## monoclinic HfO<sub>2</sub>, Al at the Hf position complexed with Lu at the Hf position (Al<sub>Hf</sub>–Lu<sub>Hf</sub>), charge -1, spin 1/2, about C1 symmetry, nucleus: Lu with 7 O at 2.13 to 2.57 Å, part of the defect, 2.57 Å from the atom with the most spin
HSE results
remark: this charge is never the stable one; the isotropic part lacks core polarization
smallest in absolute value of the three ¹⁷⁵Lu principal hyperfine couplings: 26.7 MHz
principal ¹⁷⁵Lu hyperfine value (middle in size): 26.9 MHz
principal ¹⁷⁵Lu hyperfine value (largest in size): 55.8 MHz

## HfO2 on Si(001), Hf atom (bonded to 6 O at 2.00 to 2.21 Å; 3.8 Å from the defect's centre; 5.6 Å into the amorphous HfO2 from the interface) at an O vacancy (charge 0; 6.6 Å into the amorphous HfO2 from the interface) in a stack
HSE results
remark: one small model of the interface
Hf IAO charge (ground state): 1.53 e

## a-InGaZnO<sub>4</sub>, O atom (bonded to 2 In and 1 Zn; 3.52 Å from the defect) at an O vacancy with one H 3.5 Å away (charge -1; as H on metal; the missing O was bonded to 3 In and 1 Zn; the metals nearest to the vacant site are Zn at 1.5 Å, Zn at 1.7 Å, Zn at 1.8 Å, Zn at 2.4 Å and Zn at 3.2 Å)
LAK on r2SCAN geometries results
remark: such values missed their lab check; a learned potential made the glass; metals trap two of the electrons, and in HSE06 such forms are almost never as stable as charge +1; includes a lasting rearrangement of the glass
nuclear quadrupole coupling constant C_Q of ¹⁷O: 4.39 MHz

## Si<sub>42</sub>C<sub>10</sub>O<sub>64</sub> model of amorphous silicon oxycarbide containing 9 at.% carbon and no hydrogen, reaction Si-O + CH3OH → Si-OCH3 + H-O of one molecule with one Si-O bond, one representative site, d(Si–O) = 1.67 Å, ∠Si–O–Si = 131°, attacked Si bound to 3 O + 1 C, leaving O to 2 Si
rev-vdW-DF2 on r2SCAN+rVV10 geometries results
remark: barely checked against measurements; the glass is a bond-switching model; probably about 0.2 eV too low, to judge by coupled cluster on molecules
reaction barrier measured from the free molecule and the empty glass: 2.08 eV

## amorphous multicomponent oxide with In, Ga and Zn cations in a mole ratio of 5:1:6, O atom (bonded to 2 In and 2 Zn; 3.04 Å from the defect) at an O vacancy holding two H (charge +2; as one H on metal and a hydroxyl; the missing O was bonded to 4 Zn; nearest metals Zn at 1.9 Å, Zn at 1.9 Å, Zn at 2.0 Å, Zn at 2.0 Å and Ga at 3.6 Å)
LAK on r2SCAN geometries results
remark: such values missed their lab check; a learned potential made the glass
nuclear quadrupole coupling constant C_Q of ¹⁷O: -1.50 MHz

## wurtzite GaN (P63mc), Fe on Ga's site next to Li on Ga's site, charge -1, spin 3, about Cs symmetry, nucleus: N with 3 Ga at 1.94 to 1.95 Å, 3.31 Å from the atom with the most spin
HSE results
remark: a state with opposed spins is lower; not HSE06's ground state
a<sub>iso</sub>(¹⁴N): 4.79 MHz
dipolar hyperfine coupling T of ¹⁴N (A∥ = A<sub>iso</sub> + 2T): 6.07 MHz
¹⁴N NQCC: 4.36 MHz
η<sub>Q</sub>: 0.02
local spin population from Voronoi analysis: 0.794 electrons
s-orbital spin population in the atom's PAW sphere: 0.020 electrons

## a 2-atom Nb cluster on bare β-Si3N4(0001), lowest form found, unreacted with the surface
HSE06+D3(BJ)//r2SCAN+rVV10 results
remark: the same calculation in r2SCAN+rVV10 missed its lab check; an atom lies within the surface; the surface is metastable, as it has a lower form
per-atom atomisation energy of the adsorbed cluster into gas-phase atoms, leaving the clean slab: 6.82 eV

## amorphous Ga-Zn oxide (Ga:Zn = 2:1), O atom (bonded to 3 Ga at 1.85 to 1.90 Å), defect-free, quenched sample 6
HSE06 on r2SCAN geometries results
remark: such values missed their lab check; a learned potential made the glass
nuclear quadrupole coupling constant C_Q of ¹⁷O: 5.89 MHz

## Co (Fm-3m), Cu_Co-O_i pair, supercell of 108 sites, pair distance 2.00 Å, 4 shared host neighbours, O with 5 neighbouring Co
r²SCAN results
remark: not checked against measurements; r2SCAN overstates cobalt's moment
binding energy (positive for attraction): -0.016 eV

## interstitial hydrogen near the Al<sub>2</sub>O<sub>3</sub>/Si(001) heterointerface, 0.2 Å into the amorphous Al2O3 from interface 1, the upper (001) face of Si against Al2O3, bonded to 1 O at charge +1, bonded to 1 Si at charge -1
r²SCAN results
remark: one site in one model; includes a wider rearrangement of the stack; not converged with the cell's size; its depth differs with its charge; the same calculation in HSE06 missed its lab check
(+1/-1) charge transition level above the Si VBM: 0.36 eV

## alpha-Al<sub>2</sub>O<sub>3</sub> (R-3c), Ga at the Al position complexed with Zn at the Al position (Ga<sub>Al</sub>–Zn<sub>Al</sub>), charge 0, spin 1/2, about C1 symmetry, nucleus: O with 3 Al at 1.84 to 1.92 Å and 1 Zn at 2.16 Å, 2.66 Å from the atom with the most spin
DD-PBE0 on HSE06 geometries results
remark: HSE06, which gave the structure, may spread the hole too far
isotropic part of the ¹⁷O hyperfine tensor: -5.48 MHz
anisotropic ¹⁷O hyperfine coupling constant b (A∥ = a + 2b): -6.15 MHz
quadrupolar coupling constant χ of oxygen-17: 3.02 MHz
local spin population from Voronoi analysis: 0.033 electrons

## Si(100)-2×1 slab with the dangling bond of every dimer atom saturated by one H, reaction Si-H* + Ti(C5Me5)(OMe)3 → Si-Ti(C5Me5)(OMe)2* + MeOH (ligand exchange on a hydrogen-ended surface), simulation box cross-sectional area: 1.18 nm2
transition-state theory on r2SCAN+rVV10 results
remark: not checked against measurements; the products lie above the transition state; the saddle may be that of another motion
decadic logarithm of the unimolecular rate constant (s⁻¹) for reaction of the adsorbed complex at 100 °C: -4.6
decadic logarithm of the unimolecular rate constant (s⁻¹) for reaction of the adsorbed complex at 200 °C: -1.0
decadic logarithm of the unimolecular rate constant (s⁻¹) for reaction of the adsorbed complex at 300 °C: 1.4
decadic logarithm of the unimolecular rate constant (s⁻¹) for reaction of the adsorbed complex at 400 °C: 3.1

## OH-terminated amorphous SiO<sub>2</sub> (4.1 OH nm⁻²), etch step (*O)SiF3 + Cl2(g) → *OCl + SiClF3(g) (Cl2 breaking the last Si-O back bond; once the site has reacted with 1 HF), initial d(Si-F) = 1.56, 1.57, 1.58 Å and d(Si-O) = 1.59 Å at the reacting Si, 1.59 Å bond broken, cell area 1.45 nm²
r2SCAN+rVV10 results
remark: one patch of a glass that a learned potential made; one site of one small amorphous model; the surface is metastable, as it has a lower form; charges from the smooth valence density
AIM atomic charge of the reacting O at the TS geometry: -1.43 e
AIM atomic charge of the reacting Si at the TS geometry: 3.24 e

## a-Ga<sub>2</sub>O<sub>3</sub>, O atom (neighbours Ga at 1.83 Å (which has 4 O), Ga at 1.89 Å (4 O), Ga at 1.94 Å (5 O)), pristine, quenched model 6, 1 eV broadening, energies calibrated against the measured ZnO peak
LAK with a full core hole on r2SCAN geometries results
remark: such values missed their lab check; a learned potential made the glass
onset energy of the oxygen K-edge NEXAFS spectrum at the 0.25 Mb level: 533.03 eV
O K-edge XAS centroid (528–548 eV): 538.77 eV
E<sub>peak</sub> (O K-edge XAS, peak 1 of 2): 535.2 eV
absorption peak position E<sub>peak</sub> at the O K edge (peak 2 of 2): 539.4 eV

## asymmetric Σ3 [1-10] tilt grain boundary with (77-5)/(-1 -1 11) boundary planes in fcc Ag
PBEsol + Landauer transport results
remark: the same calculation in r2SCAN missed its lab check; may depend on the cell's size
ASR (area-specific resistance): 0.125 fΩ m²
mean electron reflection probability for incidence from the (77-5) grain: 9.95 %
mean electron reflection probability for incidence from the (-1 -1 11) grain: 9.43 %
area-normalised Landauer conductance, G/A: 0.7770 ×10¹⁵ S/m²

## aqueous [Ru(C2H6NO)(C2H7NO)(H2O)2]²⁺, octahedral, doublet, ligand bound by 1 alcohol O, 1 alcohol OH and 2 amine N, protonated at coordinated alcohol O; ligand, in any protonation state: ethanolamine
B3LYP-D4/C-PCM with no outer waters results
length of the O–H bond to the most positive H atom: 0.971 Å
zero-point energy correction: 642.7 kJ mol⁻¹
CN(Ru): 6

## bare In0.5Ga0.5As(110), 1.46 nm² cell
r2SCAN+rVV10 results
remark: the alloy is an ordered stand-in
E<sub>v</sub> of the slab's upper half relative to E<sub>vac</sub>: -5.14 eV
LUMO energy of the top half of the slab with respect to the vacuum level: -4.00 eV

## rock-salt Zn<sub>0.67</sub>Mg<sub>0.33</sub>O with 2.08% Ce substitution and 2.08% compensating cation vacancies (both per cation site), stress-free, Zn<sub>30</sub>Mg<sub>16</sub>CeO<sub>48</sub> SQS supercell, one configuration
LDA results
remark: not checked against measurements
lattice parameter a: 4.215 Å

## CHCHCHCHCH/Ir(100) adsorption system
rev-vdW-DF2 results
remark: this method missed its lab check; some starts fell apart, so it may be short-lived
E<sub>form</sub> using CH<sub>4</sub> gas and H<sub>2</sub> gas as references: 3.21 eV

## rock salt MgO, O self-interstitial (O<sub>i</sub>), charge +1, C2h symmetry, local vibrational mode: the only one, mainly a stretch of O-O
r²SCAN results
kinetic energy distribution (KED) fraction for the O atom in the defect: 0.49
fraction of the mode's kinetic energy on one O atom 1.36 Å from the defect O atom: 0.49
angle of the mode eigenvector to a ⟨111⟩ axis at the defect's oxygen atom: 11 deg

## uncharged 180° domain wall in an SnS-type monolayer of Sn2SSe (Sn and S above, Sn and Se below), started on a row with a lower metal, two walls per 6 cells
LDA results
remark: not checked against measurements; the wall may be at a saddle, and functionals differ widely
DW energy E<sub>DW</sub> (negative if the striped state is preferred): 7.63 meV/Å
polar displacement ratio u<sub>max</sub>/u<sub>0</sub> (peak between walls over uniform layer): 0.53

## CH2 adsorbed on Ru(0001) precovered with 0.6 cymene per nm², 1.59 nm² cell, cymene: p-cymene
r2SCAN+rVV10//rev-vdW-DF2 results
remark: the same calculation in rev-vdW-DF2 missed its lab check on clean surfaces; the clean surface's cell may differ in width
E<sub>ads</sub> − E<sub>ads</sub>(clean surface), positive if weaker: 0.08 eV

## atomic O adsorbed as a layer on the Si-terminated (011) face of IrSi, b<a<c, O areal density 10.2 nm⁻²
BEEF-vdW on rescaled rev-vdW-DF2 geometries results
remark: the same calculation in rev-vdW-DF2 missed its lab check on pure metals; the layer reconstructs the surface, and other reconstructions may be lower
average binding energy per O with μ_O = E(H<sub>2</sub>O, g) − E(H<sub>2</sub>, g), negative if exothermic: -0.54 eV

## N-on-O substitutional defect near the amorphous HfO<sub>2</sub>/amorphous InGaZn<sub>4</sub>O<sub>7</sub> heterointerface, site in the amorphous HfO<sub>2</sub> film, 0.7 Å off interface 2, CN = 3 (Hf)
HISS results
remark: one site in one model; includes a wider rearrangement of the stack; not converged with the cell's size; the same calculation in HSE06 missed its lab check
U_eff (q = +1): -0.19 eV